Calculated properties

- TiNbRu4 [No. 216]: PBEsol E_f -0.1 eV/atom
- stannite Cu2HgSnSe4 [I-42m]: vdW-DF-C09 E_f -0.2 eV/atom
- In2Ga2AlP5 [R3m]: PBE (remark: doubtful: it includes the strain energy of another functional's geometry) E_f -0.4 eV/atom
- Mg3ZnTe4 [No. 115]: LDA E_f -0.7 eV/atom
- HfVNi6 [No. 187]: MACE-MPA-0 (machine-learned potential) E_f -0.3 eV/atom
- SnGeSb2Se5 [No. 160]: LDA E_f -0.2 eV/atom
- Al7P3Sb4 [No. 160]: PW91 E_f -0.3 eV/atom
- W2Mo2SSe7 [No. 156]: PET-OMAD-S (machine-learned potential) (remark: doubtful: it includes the strain energy of another functional's geometry) E_f -0.7 eV/atom